Computed values

* Cs1 Nd1 O12 P4(100) surface (space group P2<sub>1</sub>, #4), O-terminated, with O and P beneath: r2SCAN meta-GGA γ<sub>surf</sub> 0.5 J/m²
* rocksalt TiN(110) surface, TiN-terminated, with TiN beneath: r2SCAN meta-GGA γ<sub>surf</sub> 3.0 J/m²
* Sr2LaPtO6 (space group P21/c), (010) surface, ending in O over O and Sr: r2SCAN meta-GGA γ<sub>surf</sub> 1.1 J/m²
* BS2 (space group P21/c), (10-1) surface, ending in S (out of BS) over 2 S, B (out of BS), S, B, B, S and BS: r²SCAN+rVV10 γ<sub>surf</sub> 0.2 J/m²
* B2 YbAg(111) surface, terminated by a half layer of Ag, with Yb beneath: r2SCAN meta-GGA γ<sub>surf</sub> 0.9 J/m²
* F1 Li1 N8 Si4 Sr4(110) surface (space group P4nc, #104), terminated by a half layer of N, with Si beneath: r2SCAN meta-GGA γ<sub>surf</sub> 1.5 J/m²
* O14 Rh1 Si2 Sr8(100) surface (space group C2, #5), O-terminated, with O and Sr beneath: r2SCAN meta-GGA γ<sub>surf</sub> 1.0 J/m²
* P1 Si1(0001) surface (space group R-3m, #166), P-terminated, with Si beneath: r²SCAN+rVV10 γ<sub>surf</sub> 0.1 J/m²
* beta-K2SO4-type Ba<sub>2</sub>SiO<sub>4</sub>(100) surface, Ba-terminated, with 3 O, Si and BaO beneath: r2SCAN meta-GGA γ<sub>surf</sub> 0.9 J/m²
* Fe2 O5 Sr3(011) surface (space group Immm, #71), terminated by a half layer of Sr, with O, Sr and O beneath: r²SCAN+U γ<sub>surf</sub> 1.2 J/m²
* double perovskite Ba<sub>2</sub>YTaO<sub>6</sub>(110) surface (space group Fm-3m, #225), terminated by 2 O, with Ba<sub>2</sub>YTaO<sub>2</sub> beneath: r2SCAN meta-GGA γ<sub>surf</sub> 1.5 J/m²
* Y3CoO6 (space group Cmc21), (010) surface, ending in 2 O over O and 3 Y: r²SCAN+U γ<sub>surf</sub> 1.8 J/m²